| formula | symmetry | case | method | remark | result |
|---|---|---|---|---|---|
| F⁻ attack on a GeF3-OGe(OH)3 cluster representing GeO2 with Ge–O bond rupture in aqueous medium | - | 3 additional explicit water molecules, 1 M etchant, associative mechanism | ωB97M-V/SMD//B3LYP-D4 | this method missed its lab check; no saddle was found, so a constrained structure stands in for it; in ωB97M-V/SMD it lies below a neighboring minimum, so is no barrier from that side | Gibbs energy of the first transition state relative to the separated reactants (Ge-F forms, 25 °C) 13.5 kJ/mol |
| Hacac adsorbed on Ni/Si-terminated NiSi(111) | - | Hacac: acetylacetone (enol) | optB88-vdW//rev-vdW-DF2 | the same calculation in rev-vdW-DF2 missed its lab check on binding energies | harmonic free energy of adsorption at 10 Pa (200 °C) -0.18 eV; harmonic free energy of adsorption at 10 Pa (300 °C) 0.14 eV; harmonic free energy of adsorption at 10 Pa (400 °C) 0.45 eV |
| hexagonal V2AlC | P63/mmc, no. 194 | vacancy-mediated Ru diffusion, substitutional on the Al site, paired with V_Al | RPBE on r²SCAN geometries | the same calculation in r2SCAN missed its lab check; diffusion in real samples may be far faster | activation energy of diffusion with equilibrium vacancies (against bulk Al) 3.75 eV |
| Σ27 (552)[1-10] symmetric tilt grain boundary in CsCl-type RhAl | - | - | DFT (PBEsol) | not checked against measurements | grain boundary energy 1.656 J/m² |
| reaction IrOBr2(g) + e⁻ → IrBr2⁺(g) + O(g) + 2e⁻ | - | - | CCSD(T)//ωB97X-D3(BJ) | not checked against measurements; some of this molecule's thresholds have a large triples correction; a ground state's spin is unsure | thermochemical threshold energy at 0 K 14.02 eV |
| amorphous indium gallium zinc oxide with an atomic ratio of In:Ga:Zn = 3:1:2 | - | O atom (bonded to 2 In and 2 Zn; 3.28 Å from the defect) at interstitial H (charge +1; as a hydroxyl; nearest metals In at 2.6 Å, In at 2.7 Å, In at 2.7 Å, Zn at 2.9 Å and Ga at 3.0 Å) | LAK on r²SCAN geometries | such values missed their lab check; a learned potential made the glass; the structure isn't a minimum in HSE06; the sign means little, as η is near 1 | quadrupole coupling C_Q of ¹⁷O -1.48 MHz |
| (10-14) facet of NiCl2 | - | ligand transfer Cl* + HI → I* + HCl, which hands I to a top Ni atom (originally bonded to 5 Cl), 1.44 nm^2 surface supercell | transition-state theory on HSE06-D3(BJ)//r²SCAN+rVV10 | r2SCAN+rVV10 missed its lab check on barriers; the saddle may be that of another motion | log10 of the rate of crossing the barrier in s⁻¹ (from the gas at 1 Torr, per free site, 150 °C) -5.1; log10 of the rate of crossing the barrier in s⁻¹ (from the gas at 1 Torr, per free site, 250 °C) -3.7; log10 of the rate of crossing the barrier in s⁻¹ (from the gas at 1 Torr, per free site, 350 °C) -2.7; log10 of the rate constant of crossing the barrier in s⁻¹ (from the adsorbed state, 150 °C) -0.2; log10 of the rate constant of crossing the barrier in s⁻¹ (from the adsorbed state, 250 °C) 2.1; log10 of the rate constant of crossing the barrier in s⁻¹ (from the adsorbed state, 350 °C) 3.6 |
| gas-phase reaction TiCl3(Me-amd) → TiCl3 + Me-amd | - | Me-amd: N,N'-dimethylacetamidinato | ωB97M(2)//PBE0-D3(BJ) | not checked against measurements | bond dissociation enthalpy at 298 K 357.2 kJ/mol |
| AlAs | - | interstitial Mg | DD-RSH-CAM | - | distance from the Mg atom to its nearest neighbour, As (charge +2) 2.52 Å |
| Sc(CH3CH(CH2)CH3)Br2 adsorbed on a (111)-oriented Al3Sc substrate with a mixed Al/Sc terminating layer | - | - | rev-vdW-DF2 | - | longest Sc-C bond length within the adsorbate 2.66 Å; longest C-C bond length within the adsorbate 1.54 Å; Sc-H bond length within the adsorbate 2.21 Å |
| monoclinic HfO2 | P21/c | interstitial H next to interstitial H, net spin 1 μB at charge -1 and 0 μB at charge -2, in a metastable form at charge -2 | DD-r²SCAN | one charge is never the lowest (negative U); the pair isn't bound at some charges; one vibration describes it poorly; such barriers missed their lab check, and real ones can be far lower | classical capture barrier from the configuration-coordinate curves (electron capture at charge -1) 0.00 eV; Marcus capture barrier (electron capture at charge -1) 0.00 eV |
| the gas-phase protolysis Ga(C2H5)3 + HCl → Ga(C2H5)2Cl + C2H6 | - | - | ωB97X-D3(BJ) | - | activation entropy at 298 K and 1 bar (from separated reactants, singlet path) -144.1 J/(mol K); zero-point contribution to the activation enthalpy (from separated reactants, singlet path) 3.2 kJ/mol |